Simulation summary

Q: What does LAK give for LiTaTe2 (P63/mmc)?
A: The hole effective mass (harmonic mean over directions) is 0.808 m_e.

Q: What does HSE06 hybrid DFT give for Al3B2P3As2 (R3m)?
A: The calculated minimum direct energy gap is 1.340 eV.

Q: What does DFT (PBEsol) give for Cs2KInBr4 (P2/m) (at 6 GPa)?
A: The cell volume per atom is 31.4 Å^3/atom.

Q: What does DFT (PBEsol) give for BePb2SnTe4 (P2/m)?
A: The cell volume per atom is 28.9 Å^3/atom.

Q: What does evGW0@r2SCAN give for Rb2LiIrI2Br4 (C2/m)?
A: The calculated bandgap is 3.82 eV.

Q: What does r2SCAN meta-GGA give for MnRhF6 (R-3) (on the lattice of CoRhF6)?
A: The magnetization M is 0.50 μB/atom.

Q: What does r2SCAN meta-GGA give for AlB2P2Sb (P3m1)?
A: The hole effective mass (harmonic mean over directions) is 0.277 m_e.

Task: estimate the r2SCAN meta-GGA result for ordered Cs0.5Rb0.5Te (Pmc2_1).
Answer: static dielectric constant ε0 8.4

Task: estimate the HSE06 hybrid DFT result for SrIr5 (P6/mmm).
Answer: cell volume per atom 17.6 Å^3/atom

Task: estimate the r2SCAN meta-GGA result for SrRhFeB2 (I-4m2) (remark: doubtful: a missing or small moment may come from starting with too little spin, or none).
Answer: wavenumber of the lowest-lying optical phonon at the Brillouin zone centre (negative if imaginary) 99.70 cm⁻¹

Task: estimate the r2SCAN meta-GGA result for ordered CsNa0.5Li0.5Se (P-4m2).
Answer: static dielectric constant ε0 10.2

Task: estimate the DFT (PBEsol) result for BaSrSn (F-43m) (remark: without LO-TO splitting).
Answer: ω_max(Γ) 98 cm⁻¹

Task: estimate the DFT (PBEsol) result for Sc2InC (R-3m).
Answer: cell volume per atom 18.0 Å^3/atom

Task: estimate the r2SCAN meta-GGA result for ε-TaN (P-62m) (-0.8% biaxial strain in the (0001) plane).
Answer: cell parameter a 5.159 Å, lattice parameter c 2.920 Å, crystal density 14.43 g/cm³, ⟨dNN⟩ 2.072 Å, distance from tantalum to the closest atom in its first coordination shell 2.029 Å and longest Ta bond length in the first coordination shell 2.157 Å
Measurements on unstrained TaN (hexagonal, P-62m) find a density of 14.1 g/cm³ (directly measured, not X-ray density). Measurements on unstrained TaN (ε, hexagonal, P-62m) find a = 5.191, c = 2.906 Å.

Task: estimate the r2SCAN meta-GGA result for ordered In0.8Ga0.2P0.2Sb0.8 (R3m).
Answer: DOS within ~0.2 eV of EF 0.070 states/eV per atom, Hill shear modulus 22.34 GPa, aggregate Young's modulus Y (VRH) 57.86 GPa, elastic tensor component C11 76.53 GPa, elastic tensor component C12 33.02 GPa and elastic tensor component C13 27.84 GPa

Q: What does TM give for FePb (P6/mmm)?
A: The formation enthalpy is 0.33 eV/atom.

Task: estimate the r2SCAN meta-GGA result for AgPbAsO4 (P-1) (remark: doubtful).
Answer: CBM effective mass 0.76 m_e

Task: estimate the SevenNet-0 (machine-learned potential) result for Al3PO7 (R3m).
Answer: Hill shear modulus 78.82 GPa, aggregate Young's modulus Y (VRH) 203.8 GPa, elastic tensor component C11 266.9 GPa, elastic tensor component C12 108.1 GPa, elastic tensor component C13 106.3 GPa and elastic tensor component C33 300.3 GPa

Q: What does PET-OMat-S (machine-learned potential) give for Zr2AuZn (I4/mmm)?
A: The elastic tensor component C11 is 136.3 GPa, the elastic tensor component C12 is 75.03 GPa, the elastic tensor component C13 is 97.27 GPa, the elastic tensor component C33 is 173.4 GPa and the elastic tensor component C44 is 58.54 GPa.

Q: What does r2SCAN meta-GGA give for In2Se (P-3m1)?
A: The crystal density is 6.179 g/cm³, the ⟨dNN⟩ is 2.949 Å, the cell parameter a is 4.156 Å, the lattice parameter c is 5.544 Å and the Se-site bond length averaged over the 6 nearest neighbours is 2.949 Å.
Experiment gives In2Se (phase not stated) a density of 6.17 g/cm³.

Task: estimate the rev-vdW-DF2 result for Pd4Pt4Ag (I4/mmm) (remark: doubtful: it includes the strain energy of another functional's geometry).
Answer: formation energy referenced to the I4/mmm phases of Pt8Ag and Pd8Ag -17.77 meV per atom

Q: What does r2SCAN meta-GGA give for NiCuSn4 (P4/mmm)?
A: The formation enthalpy is -0.01 eV/atom.

Task: estimate the optPBE-vdW result for Ti3Te2 (I4/mmm) (on the lattice of Hf3Te2) (remark: without LO-TO splitting).
Answer: ω_max(Γ) 283 cm⁻¹

Task: estimate the DFT (PBEsol) result for LuSc3N4 (P-6m2).
Answer: cell volume per atom 13.8 Å^3/atom

Q: What does r2SCAN meta-GGA give for RbLi2BiBr3Cl3 (P1) (+1% biaxial strain in the (100) plane)?
A: The calculated bandgap is 3.99 eV.

Q: What does HSEsol give for CdHgSnGeAs4 (I-4)?
A: The calculated bandgap is 0.00 eV.

Task: estimate the DFT (PBEsol) result for Li4AuBr5 (R3m) (remark: without LO-TO splitting).
Answer: ω_max(Γ) 356 cm⁻¹

Q: What does OFR2 give for VPt (P4/mmm) (+3% biaxial strain in the (100) plane)?
A: The DOS within ~0.2 eV of EF is 0.737 states/eV per atom, the mean carrier speed at the Fermi energy is 4.370 10⁵ m/s, the energy relative to the unstrained structure is 43.94 meV per atom and the mean biaxial stress (tension positive) is 16.35 GPa.

Q: What does r2SCAN meta-GGA give for Au3Al2RhS6 (C2/m)?
A: The CBM effective mass is 0.47 m_e.

Q: What does MACE-MPA-0 (machine-learned potential) give for Rb2PdO2 (Cmc2_1) (on the lattice of K2PdO2)?
A: The wavenumber of the lowest-lying optical phonon at the Brillouin zone centre (negative if imaginary) is 17.44 cm⁻¹.

Task: estimate the r2SCAN meta-GGA result for NbIrSn (F-43m).
Answer: cell volume per atom 19.9 Å^3/atom

Task: estimate the HISS result for W2IrRu (Cmmm).
Answer: DOS within ~0.2 eV of EF 0.498 states/eV per atom